Simulation summary

Calculations on a free pair of neutral sulfur and tellurium atoms (CM-frame energies, classical scattering off the repulsive wall of the lowest electronic state found) with scalar-relativistic MP2 (remark: not checked against measurements) yield a momentum transfer cross-section σmt at a collision energy of 100 eV of 4.45 Å², a momentum transfer cross-section σmt at a collision energy of 300 eV of 2.63 Å² and a momentum transfer cross-section σmt at a collision energy of 1000 eV of 1.35 Å².
Calculations on the reaction N-H* + MoF6 → N-MoF5* + HF on amorphous Si₃N₄ bearing 4.3 fluorine atoms and 4.3 NH groups per square nanometer (1.16 nm² periodic slab model) with optB88-vdW//r²SCAN+rVV10 (remark: not checked against measurements; its edge-sharing tetrahedra may be unusually reactive; one patch of a glass that a learned potential made; the slab has a lower form) yield an adsorbed-product state energy with respect to the isolated reactants of -0.43 eV, a reaction energy from the separated reactants to the separated products of -0.03 eV and an energy cost of desorbing the volatile by-product of 0.41 eV.
Calculations on the etch step (*Si)2(*SiH)Si(OH) + HBr(g) → (*Si)2SiBr(OH) + *SiH2 (HBr breaking the Si-Si dimer bond) on silicon (100)-(2×1) whose dimers each hold one OH and one hydrogen, with all OH on the same side of the row (in-plane supercell area: 1.18 nm2) with ωB97M-V//r²SCAN+rVV10 (remark: r2SCAN+rVV10 missed its lab check on barriers) yield an intrinsic activation energy (relative to the adsorbed reactant) of 1.17 eV, a transition state energy with respect to the separated reactants of 0.78 eV and a reverse reaction barrier of 1.94 eV.
Calculations on Fe_{Si} in 4H-silicon carbide [P6₃mc, no. 186] (4H polytype, charge -1, spin 5/2, on the hexagonal site of Si, about C3v symmetry, nucleus: C with 3 Si at 1.84 to 1.85 Å and 1 Fe at 2.01 Å, 2.01 Å from the atom with the most spin) with DD-PBE0 on HSE06 geometries yield an isotropic ¹³C hyperfine coupling constant of 3.94 MHz, a b(¹³C) (where A∥ = a + 2b) of 2.54 MHz and a site spin magnetisation (Voronoi-cell integration) of 0.146 electrons.
With r²SCAN on r²SCAN+rVV10 geometries, we obtain for one He atom in organosilicate glass (SiCOH) with one methyl group to each Si (modelled as Si22C22O33H66) (remark: not checked against measurements; the glass is a bond-switching model; in some cells the top is approximate, as no saddle converged) a median permeation activation energy EP (5 cells, maximum along the most favorable pathway through the glass, measured from the free gas) of 0.23 eV and a median Ea for diffusion (highest transition state on the easiest route through the glass vs. the most stable site, n = 5 cells) of 0.23 eV.
With RPA+rSE@PBEsol//r²SCAN+rVV10, we obtain for HNMe2 adsorbed on bare α-Al2O3(0001) (coverage 0.73 per nm², intact) an adsorption energy, negative when adsorption is favourable of -2.17 eV.
With harmonic transition-state theory on RPBE//rev-vdW-DF2, we obtain for the reaction C2* → 2 C* on Si/Ti-terminated C54-TiSi2(131) (axes a < b < c) (remark: the saddle has no imaginary mode on a rigid slab; the surface itself rearranges; a much lower path may exist) a log10(kf/s⁻¹) at 200 °C of -5.1, a log10(kf/s⁻¹) at 300 °C of -1.9 and a log10(kf/s⁻¹) at 400 °C of 0.4.
Calculations on silver(II) oxide [P4₂/mmc, no. 131] (geometry optimized at the r²SCAN level) with PBEsol + Boltzmann transport with a constant mean free path (remark: not checked against measurements) yield a Δρ⊥/ρ0 (orbital, averaged over three axes, Bλ = 100 T·nm) of 0.75 %, a Δρ⊥/ρ0 (orbital, averaged over three axes, Bλ = 1000 T·nm) of 25 %, an orbital Δρ/ρ (B ∥ I, three-axis average, Bℓ = 100 T nm) of 0.27 % and an orbital Δρ/ρ (B ∥ I, three-axis average, Bℓ = 1000 T nm) of 8.4 %.